4H-silicon carbide, C-site vacancy (V_C), on the quasi-cubic site of C, net spin 1 μB at charge +1 and 0 μB at charge 0, in a metastable form at charge 0 / r²SCAN (remark: a lower electronic state was found; from an extrapolated curve; such barriers missed their lab check, and real ones can be far lower) / classical capture barrier from the configuration-coordinate curves (hole capture at charge 0): 0.29 eV
IGZO (space group No. 10), Se substitutional on O (Se_O), with its cations ordered, on the O site with 2 Ga + 2 Zn neighbours at a mean 2.03 Å, net spin 0 μB at charge +2 and 1 μB at charge +1 / DD-r²SCAN (remark: one charge is never the lowest (negative U); one vibration describes it poorly; such barriers missed their lab check, and real ones can be far lower) / classical capture barrier from the configuration-coordinate curves (hole capture at charge +1): 0.01 eV
hexagonal gallium(III) nitride, Si–vacancy complex (Si_Ga–V_N), net spin 1 μB at charge +3 and 0 μB at charge +2, in a metastable form at charge +3 / DD-r²SCAN (remark: one charge is never the lowest (negative U); the pair isn't bound at some charges; from an extrapolated curve; such barriers missed their lab check, and real ones can be far lower) / classical capture barrier from the configuration-coordinate curves (electron capture at charge +3): 1.53 eV
beta-silicon nitride, Sb substitutional on N (Sb_N), on the N site with 3 Si neighbours at a mean 1.74 Å, net spin 1 μB at charge -1 and 0 μB at charge -2, in a metastable form at charge -2 / HSE (remark: it has rearranged away from the named sites; one charge is never the lowest (negative U); such barriers missed their lab check, and real ones can be far lower) / classical capture barrier from the configuration-coordinate curves (electron capture at charge -1): 0.01 eV / Marcus capture barrier (electron capture at charge -1): 0.01 eV / Marcus capture barrier (hole capture at charge -2): 1.55 eV
diamond cubic Si (space group Fd-3m), N on Si's site next to a vacancy of Si, net spin 0 μB at charge +1 and 1 μB at charge 0 / HSE (remark: from an extrapolated curve; such barriers missed their lab check, and real ones can be far lower) / classical capture barrier from the configuration-coordinate curves (hole capture at charge 0): 0.01 eV
monoclinic hafnium dioxide, Ta interstitial defect (Ta_i), net spin 0 μB at charge +1 and 1 μB at charge 0 / DD-r²SCAN (remark: a lower electronic state was found; the carrier changes its orbital on the way; from an extrapolated curve; such barriers missed their lab check, and real ones can be far lower) / classical capture barrier from the configuration-coordinate curves (electron capture at charge +1): 0.00 eV
low quartz (silicon dioxide), P–vacancy complex (P_Si–V_O), net spin 0 μB at charge +3 and 1 μB at charge +2, in a metastable form at charge +2 / HSE (remark: it has rearranged away from the named sites; the pair isn't bound at some charges; an unsure charge correction; the carrier changes its orbital on the way; such barriers missed their lab check, and real ones can be far lower) / classical capture barrier from the configuration-coordinate curves (hole capture at charge +2): 0.27 eV / Marcus capture barrier (hole capture at charge +2): 0.10 eV
corundum (aluminium oxide), Cr substitutional on Al (Cr_Al), net spin 4 μB at charge -1 and 5 μB at charge -2 / HISS (remark: such barriers missed their lab check, and real ones can be far lower) / classical capture barrier from the configuration-coordinate curves (electron capture at charge -1): 0.14 eV / Marcus capture barrier (electron capture at charge -1): 0.13 eV